compound; symmetry; theory; result
K2Hf(AsO4)2; P-3; HSE06; "calculated minimum direct energy gap 6.19 eV; calculated E_gap with SO coupling 6.12 eV; calculated lowest direct bandgap including spin-orbit interaction 6.17 eV"
TlMnF4·H2O; C2/c, no. 15; r²SCAN+U; "electron DOS effective mass 3.2 m₀; 300 K effective density of conduction-band states NC 1.4e+20 cm^-3; spacing of the two lowest conduction bands in the spin channel of the CBM 0.00 eV; energy of the opposite-spin conduction band minimum above the CBM 0.15 eV; hole effective mass 16 m₀; density of states effective mass of holes 10 m₀"
HfZrO; P21/c; r2SCAN; "orbital-resolved DOS at EF for Hf 5d (eV⁻¹ per Hf atom) 0.34; orbital-resolved DOS at EF for Zr 4d (eV⁻¹ per Zr atom) 0.40; orbital-resolved DOS at EF for O 2p (eV⁻¹ per O atom) 0.023"
chalcopyrite CdSnAs2; I-42d; r²SCAN+rVV10; "percentage of solar radiation absorbed by an opaque slab 62 %; daylight transmission at 10 nm thickness 36 %; energy width ΔE of the hyperbolic window 0.00 eV; average interband ε₂ between 800 and 2500 nm 3.3"
Ga3InSc4; Pmm2, no. 25; r2SCAN; "electron occupation of the 3d subshell per scandium atom 1.7; EF-referenced center of mass of the occupied Sc 3d partial DOS -1.36 eV; electron occupation of the 5s subshell per indium atom 1.1; EF-referenced center of mass of the occupied In 5s partial DOS -5.91 eV; electron occupation of the 5p subshell per indium atom 2.6; EF-referenced center of mass of the occupied In 5p partial DOS -2.27 eV"
AlB2Ni5; Immm, no. 71; r2SCAN; average volume per atom 10.0 Å^3/atom
Sr6Ca2MnFe7O24; Cmm2; HSE06; "maximum magnitude of the atomic-sphere moment μ(Fe) 3.60 μ_B; maximum magnitude of the atomic-sphere moment μ(Mn) 2.85 μ_B"
La2Pd3InAl4; P-4m2; r2SCAN; "average La Bader charge 1.52 e; average Pd Bader charge -2.27 e; average In Bader charge -0.86 e; average Al Bader charge 1.16 e"
inverse spinel nickel aluminate; P4_122, no. 91; r²SCAN+U; "highest spin moment in any atom-centred sphere 1.68 μ_B; E(best non-AM order) − E(best AM order) -5.7 meV per magnetic atom"
AuMg6Rh2; P-3m1, no. 164; r2SCAN; "average Mg Bader charge 1.50 e; average Rh Bader charge -3.42 e; average Au Bader charge -2.14 e"
Al2Ba2Si2Sr; Immm, no. 71; r2SCAN; "plasma frequency ωp 2.16 eV; rms electron group velocity at EF 4.21 ×10⁵ m/s; figure of merit ρ0λ 45.1 ×10⁻¹⁶ Ω m²; minimum plasma energy ħω_p 0.63 eV; Drude plasma energy (maximum over directions) 3.03 eV; ρλ product along the best axis 23.7 ×10⁻¹⁶ Ω m²"
Tl5I2Br3; C2/m; r²SCAN+rVV10; heat of formation -0.82 eV per atom
Ba2OSe; Cmc21; r²SCAN+rVV10; "single-crystal elastic constant C11 61.5 GPa; single-crystal elastic constant C12 33.0 GPa; single-crystal elastic constant C13 26.8 GPa; single-crystal elastic constant C22 69.2 GPa; single-crystal elastic constant C23 38.2 GPa; single-crystal elastic constant C33 44.1 GPa"
PrZr2F11; Ibam; r2SCAN; "mh* (∥ b) 7.7 m₀; effective mass of holes in the a direction 12 m₀; c-axis hole mass mh,c 15 m₀"
Ba3Y2OsO9; P-3m1; HSE06; calculated minimum direct energy gap 1.16 eV
As2C2TiV3; P3m1, no. 156; r2SCAN; "shear modulus G 135 GPa; Young's modulus (Y) 333 GPa; transverse contraction ratio 0.23; ρ_calc 6.42 g/cm³; K 207 GPa; AU 0.25"